DFT results

| formula | case | method | remark | coverage-induced shift of the proposed path's energy maximum (vs. clean surface, gas-phase reference) [eV] |
|---|---|---|---|---|
| H-H bond scission in adsorbed H<sub>2</sub> to give 2 H* on Ir(111) precovered by 6.8 I nm⁻² | 1.03 nm² cell | r2SCAN+rVV10//rev-vdW-DF2 | the same calculation in rev-vdW-DF2 missed its lab check on clean surfaces' barriers; getting through the layer probably has a higher barrier; no saddle was found on the path; the clean surface's value is doubtful; it binds differently on the clean surface | 0.10 |
| O–N bond scission in adsorbed NO on Mo(110) with an O precoverage of 10.7 × 10^14 cm⁻² | 1.12 nm² cell | optB88-vdW//rev-vdW-DF2 | the same calculation in rev-vdW-DF2 missed its lab check on clean surfaces' barriers; the layer has a lower arrangement that the search missed; the barrier may be too high, as the path starts above the reactants' lowest state; the layer rearranges into a higher form than its reference, and a lower one may exist; no saddle was found on the path; the clean surface's value is doubtful | 1.13 |
| reaction Ni(CO)4* → Ni(CO)3* + CO* on Al/Ni-terminated NiAl(110) precovered with 2.1 C2H5 per nm² | 0.94 nm² cell | rev-vdW-DF2 | this method missed its lab check on clean surfaces' barriers; no saddle was found on the path; it binds differently on the clean surface | -1.28 |